First-principles data

With r2SCAN, we obtain for an O atom (bonded to 2 In and 1 Ga; 2.64 Å from the defect) at interstitial H (charge -1; as H on metal; nearest metals In at 1.9 Å, In at 2.0 Å, Ga at 2.7 Å, Ga at 2.8 Å and Zn at 3.0 Å) in a-InGaZnO₄ (cooling rate 3 K/ps) (remark: not checked against measurements; a learned potential made the glass; usually not the lowest form at this charge; without the cell's charged background, about 0.2 eV higher per unit of positive charge; with the core hole its sign may differ) an initial-state oxygen 1s core-electron binding energy minus its mean value in the film without defects of -0.01 eV and an O 1s binding energy shift without final-state effects, relative to the same atom in the absence of the defect of -0.20 eV.